## bare Ru(0001), band of the O-C stretch of CH3 bonded to O (one mode per cell) at the reacting site before the step OMe* → O* + CH3* (earlier: OMe is adsorbed alone), 1.0 nm² cell
r2SCAN+rVV10 results
remark: not checked against measurements
infrared intensity (per cell, field normal to the surface): 56 km/mol

## amorphous HfO2 with 6.7 OH/nm², band of the torsion of OH bonded to Hf (mixed with the antisymmetric Hf-O stretch of OH bonded to two Hf; the lower in wavenumber of 2 such; one mode per cell), 1.2 nm² supercell
PBEsol results
remark: not checked against measurements; one small patch, and a learned potential made the glass; less sure, as it couples to atoms that were held; rough, from few k-points
infrared intensity (per cell, summed over both in-plane directions): 85 km/mol